gas-phase dissociative ionization e⁻ + Si(CH2Ph)Cl3 → SiCl3⁺ + CH2Ph + 2 e⁻; B2GP-PLYP-D3(BJ)//ωB97X-D3(BJ) (remark: not checked against measurements; spin-contaminated); minimum energy thermochemically required for the reaction at 0 K 11.42 eV
an extra O atom in amorphous Ta50Si20N30, in one cell, at the highest saddle of the easiest endless path, with nearby atoms Si 1.75, Ta 2.05, Ta 2.19, Ta 2.21 Å away, without zero-point energy; PBEsol on rescaled r²SCAN geometries (remark: not checked against measurements; for H in metallic glasses such barriers are mostly above the measured ones; a learned potential made the glass); permeation activation energy (per atom, referenced to gas-phase triplet O₂) -1.18 eV; E_a for diffusion 2.18 eV
a-InGaZnO (In:Ga:Zn = 5:1:6), O atom (neighbours Ga at 1.85 Å (which has 4 O), Zn at 2.03 Å (4 O), In at 2.12 Å (5 O); 3.22 Å from the defect) at an O vacancy (charge 0; the missing O was bonded to 3 In; nearest metals In at 1.3 Å, In at 2.2 Å, In at 3.0 Å, Zn at 3.3 Å and In at 3.3 Å), broadening width 1 eV, energies corrected to reproduce the experimental peak in ZnO; LAK with a full core hole on r²SCAN geometries (remark: such values missed their lab check; a learned potential made the glass; includes a lasting rearrangement of the glass); O K-edge XANES onset energy at σ = 0.25 Mb 531.72 eV; centroid energy of the O K-edge absorption spectrum between 528 and 548 eV 538.12 eV; E_peak (O K-edge XAS, peak 1 of 4) 533.6 eV; O K-edge XAS peak position (peak 2 of 4) 537.3 eV; O K-edge absorption peak energy (3rd of 4 peaks) 539.5 eV; photon energy of the 4th of 4 absorption maxima at the oxygen K edge 544.2 eV
peroxide-type STH defect (q = +2) in a-InGaZnO (In/Ga/Zn = 2/1/2), charge +2, as a peroxide ion, with O bonded to In at 2.23 Å, In at 2.35 Å, and O bonded to Zn at 2.18 Å, In at 2.28 Å, In at 2.36 Å; r²SCAN (remark: a learned potential made the glass); internuclear separation of the bonded O–O pair 1.488 angstrom; harmonic frequency of the defect's highest localized mode with the host clamped 851 cm-1; average Bader charge of those O atoms -0.70 e